Simulation summary

We ran B3LYP-D4/C-PCM on the intermediate in the aqueous oxidation of the Si-Ge bond of SiH2(GeH3)-GeH3 (a cluster model of SiGe) by HO2⁻ (6 further explicit waters, etchant at 1 mol/L, multistep oxidation; at this point: adduct) and found that its Si-Ge distance (bond to the leaving group) is 2.545 Å, its Si-O distance (new bond) is 1.898 Å and its angle between the new bond and the bond to the leaving group is 172 degrees.